crystal & symmetry & case & functional & remark & result & expt. \\
\hline
orthorhombic TaTi3Si4 & Pmmm & As dopant on a Si site (As_Si) (site 1 of 2), sublattice concentration 1/16 & PBEsol & - & substitution energy 0.12 eV & - \\
cubic calcium hydride (CaH2) & Fm-3m & (110) surface, film thickness 11.4 Å & r²SCAN & - & ionisation energy 3.13 eV & - \\
Si3C2Ge & I-4m2 & (100) surface, 9.7 Å film & PBEsol & - & average DOS within approximately ±0.2 eV of the Fermi level 0.132 states/eV per atom & - \\
Sc3InN4 & I4/mmm & Hg substituting for In, 1 in 4 & PBE & - & substitution energy 2.99 eV & - \\
monoclinic Na3MnCAsO7 & P2_1/m & - & PET-OMat-S (machine-learned potential) & - & volume 13.2 Å³/atom & - \\
W2MoGeSi5 & Cm & (010) surface, 6.9 Å film & PET-OMat-S (machine-learned potential) & - & specific surface energy 1.93 J m-2 & - \\
Cu2InAl3 & Fmm2 & - & PBE & - & lattice parameter a 4.977 Å; cell length b 8.918 Å; lattice constant c 8.815 Å; mass per unit volume 5.480 g cm⁻³; mean NN distance 2.594 Å; min. internuclear distance 2.489 Å & - \\
triclinic ordered WS1.25Se0.75 & P1 & - & HSE06@PBE & - & computed widest DOS gap near the Fermi level EF 1.331 eV; computed HOMO-LUMO gap 1.331 eV & - \\
tetragonal ordered Hf0.5Zr0.5N & P4/mmm & - & PET-OMAD-S (machine-learned potential) & - & C44 106.2 GPa & - \\
chalcopyrite lithium indium telluride(110) & - & film thickness 6.9 Å & HSE06@PBE & - & computed band gap 2.38 eV & bulk LiInTe2 (tetragonal, I-42d): band gap = 1.5 eV (direct) \\
tetragonal ScIn2AlN4 & P-42m & Cd dopant on an In site (Cd_In), with 25% cadmium & SCAN & - & computed widest DOS gap near the Fermi level EF 1.202 eV; computed HOMO-LUMO gap 0.000 eV & - \\
orthorhombic TiPdSi2(100) & Pmn2_1 & film thickness 5.9 Å & WC & - & computed band gap 0.00 eV & - \\
hexagonal NbVN2 & P-6 & - & PET-OMat-S (machine-learned potential) & - & polycrystalline shear modulus in the Voigt-Reuss-Hill approximation 149.1 GPa; polycrystalline Young's modulus (Hill) 382.5 GPa; C11 465.9 GPa; C12 226.8 GPa; C13 169.2 GPa; C33 581.7 GPa & - \\
HfSnZr2S8 & P2/m & - & PBE+D3(BJ) & - & avg. distance from Sn to its 6 NNs 2.582 Å & - \\
orthorhombic NaLiCu2O2 & Immm & - & PBEsol & doubtful & hole conductivity effective mass (directional harmonic mean) 2.798 m_e & - \\
tetragonal ordered Sn0.75Ge0.25 & P-4m2 & - & PBE & - & volume 33.3 Å³/atom & - \\
trigonal magnesium tin nitride (MgSnN2) & P3m1 & (11-20) surface, film thickness 6.8 Å & PBEsol & - & ionisation energy 5.20 eV & - \\
monoclinic ordered HfSe0.75S1.25 & Cm & sheet, 1 monolayer & PBE+D3(BJ) & - & mean NN distance 2.571 Å; distance between the outermost atomic planes 3.251 Å; lattice parameter a 7.332 Å; cell length b 12.69 Å & - \\
B1 cesium chloride & - & neutral interstitial Cl (Cl_i), Cs-rich environment, 32 atoms per supercell & PBEsol & - & energy of formation 5.34 eV & - \\
rhombohedral scandium aluminate (ScAlO3) & R3c & - & PBEsol & doubtful & electron effective mass m* 6.09 m_e & - \\
ordered GaSe0.875S0.125 & - & sheet & PBE+D3 & - & E_vac − E_CBM 3.55 eV & - \\
2H-gallium antimonide(11-20) & - & film thickness 8.6 Å & revPBE+D3(BJ) & - & ionisation energy 4.70 eV & GaSb (F-43m): ionisation energy = 4.76 eV \\
rhombohedral PtCoO2(11-20) & R-3m & film thickness 7.0 Å & PBE & - & average DOS within approximately ±0.2 eV of the Fermi level 0.530 states/eV per atom & - \\
cubic VPtSi & F-43m & - & PBE & - & magnetic moment per atom 0.33 Bohr magnetons per atom & - \\
4H-silver(0001) & - & film thickness 4.8 Å & PBEsol & doubtful & average DOS within approximately ±0.2 eV of the Fermi level 0.301 states/eV per atom & - \\
Pt4Se5Te3 & P3m1 & neutral Te-on-Pt antisite (site 1 of 4), 36-atom cell & PBE & doubtful: the average over energy may be far from the value at the Fermi level itself, and can even change the other way & average DOS within approximately ±0.4 eV of the Fermi level 0.339 states/eV per atom & - \\
FeB-type hafnium monosilicide & - & - & PBE & - & average DOS within approximately ±0.2 eV of the Fermi level 0.231 states/eV per atom & - \\
trigonal NbSSe & P3m1 & neutral S-site vacancy (V_S) (site 1 of 4), 36-atom cell, μi = μi(pure element) & MACE-MPA-0 (machine-learned potential) & doubtful: it includes the strain energy of another functional's geometry & energy of formation 2.63 eV & - \\
orthorhombic TiAg3 & Imm2 & - & EAM (force field) & - & Debye characteristic temperature from elastic data 249.8 K & - \\
hexagonal Sc6FeSb2 & P-62m & - & PBEsol & - & ΔHf -0.62 eV atom⁻¹ & - \\
rhombohedral ordered Cd0.5Zn0.5Te(11-20) & R3m & film thickness 8.9 Å & PBE0@PBE & - & computed smallest direct gap 3.067 eV & - \\
TiPtSi2 & Pmc21 & (010) surface, 19.9 Å film & optB86b-vdW & - & electron work function 4.88 eV & - \\